Computed values

Compound	Space group	System	Method	Remark	Result
bulk LaCl3	P63/m	etch reaction LaCl3(s) + 3 NH3(g) → La(NH2)3(g) + 3 HCl(g)	rev-vdW-DF2//r2SCAN+rVV10	only r2SCAN+rVV10 has a lab check's verdict	net reaction energy per atom removed 7.52 eV
low quartz SiO$_2$(10-10) with 7.6 vicinal silanols per square nanometre	-	etch step (*O)2SiF2 + HF(g) + NH3(g) → (*O)SiF3 + *OH + NH3(g) (HF breaking the Si-O back bond, with NH3 as the proton's relay; once the site has reacted with 1 HF), cell area 1.31 nm²	HSE06-D3(BJ)//r2SCAN+rVV10	r2SCAN+rVV10 missed its lab check on barriers; a lower path may exist	E(TS) − E(separated reactants) -0.47 eV; reverse energy barrier ΔE‡ relative to an intermediate 0.10 eV
initially bare amorphous InGaZnO4, after adsorbing 12.0 HCl per nm²	-	removal of one surface atom as H2O(g), 1.16 nm² cell	rev-vdW-DF2//r2SCAN+rVV10	not checked against measurements; a rebuilt layer, which a real surface needn't reach; an upper bound; one patch of a glass that a learned potential made	E$_{removal}$ (easiest site found, any ligands from the surface) 0.98 eV
stibnite diantimony trisulfide	Pnma, orthorhombic	Na interstitial	DD-RSH-CAM	-	shortest Na–S bond length, q = +1 2.72 Å